Simulation summary

pair of neutral S and Ba atoms in vacuum, lowest electronic state found, unrestricted calculation
functional: scalar-relativistic r2SCAN
Nα − Nβ at R = 1.3 Å: 2
Nα − Nβ at R = 1.4 Å: 0.00
Nα − Nβ at R = 1.5 Å: 0.00
Nα − Nβ at R = 1.6 Å: 0.00
Nα − Nβ at R = 1.8 Å: 0.00
Nα − Nβ at R = 2 Å: 0.00

pair of neutral Ta and Pt atoms in vacuum, lowest electronic state found, unrestricted calculation
functional: scalar-relativistic r2SCAN
Nα − Nβ at R = 1 Å: 3
Nα − Nβ at R = 1.1 Å: 3
Nα − Nβ at R = 1.2 Å: 3
Nα − Nβ at R = 1.3 Å: 3
Nα − Nβ at R = 1.4 Å: 3

pair of neutral Ne and Sr atoms in vacuum, lowest electronic state found, unrestricted calculation
functional: scalar-relativistic ωB97M-V
remark: unlike r2SCAN's
Nα − Nβ at R = 0.3 Å: 2
Nα − Nβ at R = 0.35 Å: 2
Nα − Nβ at R = 0.4 Å: 2
Nα − Nβ at R = 0.45 Å: 2
Nα − Nβ at R = 0.5 Å: 2
Nα − Nβ at R = 0.6 Å: 2

pair of neutral S and Ag atoms in vacuum, lowest electronic state found, unrestricted calculation
functional: scalar-relativistic r2SCAN
Nα − Nβ at R = 1.2 Å: 1
Nα − Nβ at R = 1.3 Å: 1
Nα − Nβ at R = 1.4 Å: 1
Nα − Nβ at R = 1.5 Å: 1
Nα − Nβ at R = 1.6 Å: 1
Nα − Nβ at R = 1.8 Å: 1

an isolated pair of neutral Zn and Xe atoms, lowest electronic state found, spin-unrestricted
functional: scalar-relativistic r2SCAN
Nα − Nβ at R = 0.3 Å: 0.00
Nα − Nβ at R = 0.35 Å: 0.00
Nα − Nβ at R = 0.4 Å: 2
Nα − Nβ at R = 0.45 Å: 4
Nα − Nβ at R = 0.5 Å: 4
Nα − Nβ at R = 0.7 Å: 2

pair of neutral Pt and Hg atoms in vacuum, lowest electronic state found, unrestricted calculation
functional: scalar-relativistic CCSD(T)
remark: unlike r2SCAN's
Nα − Nβ at R = 0.45 Å: 2

pair of neutral Co and Y atoms in vacuum, lowest electronic state found, unrestricted calculation
functional: scalar-relativistic r2SCAN
Nα − Nβ at R = 0.25 Å: 0.00
Nα − Nβ at R = 0.3 Å: 2
Nα − Nβ at R = 0.35 Å: 2
Nα − Nβ at R = 0.4 Å: 2
Nα − Nβ at R = 0.45 Å: 2
Nα − Nβ at R = 0.5 Å: 2

pair of neutral P and Cl atoms in vacuum, lowest electronic state found, unrestricted calculation
functional: scalar-relativistic LDA
remark: unlike r2SCAN's
Nα − Nβ at R = 0.4 Å: 2
Nα − Nβ at R = 0.45 Å: 2
Nα − Nβ at R = 0.5 Å: 2
Nα − Nβ at R = 0.6 Å: 2
Nα − Nβ at R = 0.7 Å: 2

an isolated pair of neutral H and Cs atoms, lowest electronic state found, spin-unrestricted
functional: scalar-relativistic CCSD(T)
remark: less sure, as one determinant describes the pair poorly; unlike r2SCAN's
Nα − Nβ at R = 0.3 Å: 0.00

pair of neutral H and Pb atoms in vacuum, lowest electronic state found, unrestricted calculation
functional: scalar-relativistic Hartree-Fock
remark: unlike r2SCAN's
Nα − Nβ at R = 0.9 Å: 3

pair of neutral Ga and Xe atoms in vacuum, lowest electronic state found, unrestricted calculation
functional: scalar-relativistic PBE0
remark: unlike r2SCAN's
Nα − Nβ at R = 0.7 Å: 1

an isolated pair of neutral La and Hg atoms, lowest electronic state found, spin-unrestricted
functional: scalar-relativistic Hartree-Fock
remark: unlike r2SCAN's
Nα − Nβ at R = 0.7 Å: 7
Nα − Nβ at R = 0.8 Å: 5
Nα − Nβ at R = 1 Å: 3
Nα − Nβ at R = 1.1 Å: 3
Nα − Nβ at R = 1.3 Å: 3
Nα − Nβ at R = 1.4 Å: 3

pair of neutral He and Be atoms in vacuum, lowest electronic state found, unrestricted calculation
functional: scalar-relativistic r2SCAN
Nα − Nβ at R = 0.6 Å: 2
Nα − Nβ at R = 0.7 Å: 2
Nα − Nβ at R = 0.8 Å: 2
Nα − Nβ at R = 0.9 Å: 2
Nα − Nβ at R = 1 Å: 0.00
Nα − Nβ at R = 1.1 Å: 0.00

pair of neutral Ti and Sr atoms in vacuum, lowest electronic state found, unrestricted calculation
functional: scalar-relativistic r2SCAN
Nα − Nβ at R = 2 Å: 4

an isolated pair of neutral O and Ta atoms, lowest electronic state found, spin-unrestricted
functional: scalar-relativistic PBE0
remark: unlike r2SCAN's
Nα − Nβ at R = 0.8 Å: 3
Nα − Nβ at R = 1.1 Å: 3

pair of neutral Ba and Au atoms in vacuum, lowest electronic state found, unrestricted calculation
functional: scalar-relativistic LDA
remark: unlike r2SCAN's
Nα − Nβ at R = 0.45 Å: 1
Nα − Nβ at R = 0.8 Å: 3

pair of neutral C and Sc atoms in vacuum, lowest electronic state found, unrestricted calculation
functional: scalar-relativistic ωB97M-V
remark: unlike r2SCAN's
Nα − Nβ at R = 0.2 Å: 1

pair of neutral N and Cs atoms in vacuum, lowest electronic state found, unrestricted calculation
functional: scalar-relativistic r2SCAN
Nα − Nβ at R = 0.2 Å: 2
Nα − Nβ at R = 0.25 Å: 2
Nα − Nβ at R = 0.3 Å: 0.00
Nα − Nβ at R = 0.35 Å: 0.00
Nα − Nβ at R = 0.4 Å: 0.00
Nα − Nβ at R = 0.45 Å: 0.00

pair of neutral In and Au atoms in vacuum, lowest electronic state found, unrestricted calculation
functional: scalar-relativistic r2SCAN
remark: spin-contaminated, so the true ground state's may differ
Nα − Nβ at R = 0.6 Å: 0.00

pair of neutral Kr and Tl atoms in vacuum, lowest electronic state found, unrestricted calculation
functional: scalar-relativistic r2SCAN
Nα − Nβ at R = 2.4 Å: 1
Nα − Nβ at R = 2.6 Å: 1
Nα − Nβ at R = 2.8 Å: 1
Nα − Nβ at R = 3 Å: 1
Nα − Nβ at R = 3.25 Å: 1
Nα − Nβ at R = 3.5 Å: 1

pair of neutral S and Ti atoms in vacuum, lowest electronic state found, unrestricted calculation
functional: scalar-relativistic r2SCAN
Nα − Nβ at R = 0.45 Å: 0.00
Nα − Nβ at R = 0.6 Å: 4
Nα − Nβ at R = 0.8 Å: 4
Nα − Nβ at R = 0.9 Å: 4
Nα − Nβ at R = 1 Å: 4
Nα − Nβ at R = 1.1 Å: 2

pair of neutral Al and Kr atoms in vacuum, lowest electronic state found, unrestricted calculation
functional: scalar-relativistic r2SCAN
Nα − Nβ at R = 1.1 Å: 1
Nα − Nβ at R = 1.2 Å: 1
Nα − Nβ at R = 1.3 Å: 1
Nα − Nβ at R = 1.4 Å: 1
Nα − Nβ at R = 1.5 Å: 1
Nα − Nβ at R = 1.6 Å: 1

pair of neutral F and Ar atoms in vacuum, lowest electronic state found, unrestricted calculation
functional: scalar-relativistic CCSD(T)
remark: unlike r2SCAN's
Nα − Nβ at R = 0.1 Å: 3
Nα − Nβ at R = 0.2 Å: 1

an isolated pair of neutral Ag and W atoms, lowest electronic state found, spin-unrestricted
functional: scalar-relativistic PBE0
remark: unlike r2SCAN's
Nα − Nβ at R = 0.4 Å: 3

pair of neutral In and Hf atoms in vacuum, lowest electronic state found, unrestricted calculation
functional: scalar-relativistic Hartree-Fock
remark: unlike r2SCAN's
Nα − Nβ at R = 1.8 Å: 3
Nα − Nβ at R = 2 Å: 5
Nα − Nβ at R = 2.2 Å: 5

pair of neutral Ca and Re atoms in vacuum, lowest electronic state found, unrestricted calculation
functional: scalar-relativistic r2SCAN
Nα − Nβ at R = 0.7 Å: 1
Nα − Nβ at R = 0.8 Å: 1
Nα − Nβ at R = 0.9 Å: 1
Nα − Nβ at R = 1 Å: 1
Nα − Nβ at R = 1.1 Å: 1
Nα − Nβ at R = 1.2 Å: 1

pair of neutral Fe and Tc atoms in vacuum, lowest electronic state found, unrestricted calculation
functional: scalar-relativistic r2SCAN
Nα − Nβ at R = 0.25 Å: 1
Nα − Nβ at R = 0.3 Å: 1
Nα − Nβ at R = 0.35 Å: 1
Nα − Nβ at R = 0.4 Å: 1
Nα − Nβ at R = 0.45 Å: 1
Nα − Nβ at R = 0.5 Å: 1

pair of neutral Xe and La atoms in vacuum, lowest electronic state found, unrestricted calculation
functional: scalar-relativistic r2SCAN
Nα − Nβ at R = 0.9 Å: 3
Nα − Nβ at R = 1 Å: 1
Nα − Nβ at R = 1.1 Å: 1
Nα − Nβ at R = 1.2 Å: 1
Nα − Nβ at R = 1.4 Å: 5
Nα − Nβ at R = 1.5 Å: 5

pair of neutral Ag and Pt atoms in vacuum, lowest electronic state found, unrestricted calculation
functional: scalar-relativistic r2SCAN
Nα − Nβ at R = 0.4 Å: 3
Nα − Nβ at R = 0.6 Å: 1
Nα − Nβ at R = 0.7 Å: 1
Nα − Nβ at R = 0.8 Å: 1
Nα − Nβ at R = 0.9 Å: 1
Nα − Nβ at R = 1 Å: 1

pair of neutral Ar and Tc atoms in vacuum, lowest electronic state found, unrestricted calculation
functional: scalar-relativistic ωB97M-V
remark: unlike r2SCAN's
Nα − Nβ at R = 0.35 Å: 1
Nα − Nβ at R = 0.4 Å: 1
Nα − Nβ at R = 1 Å: 1
Nα − Nβ at R = 2 Å: 3

pair of neutral S and Tc atoms in vacuum, lowest electronic state found, unrestricted calculation
functional: scalar-relativistic ωB97M-V
remark: unlike r2SCAN's
Nα − Nβ at R = 0.4 Å: 1
Nα − Nβ at R = 0.45 Å: 1
Nα − Nβ at R = 1.6 Å: 1

pair of neutral Rb and Y atoms in vacuum, lowest electronic state found, unrestricted calculation
functional: scalar-relativistic r2SCAN
Nα − Nβ at R = 3.25 Å: 2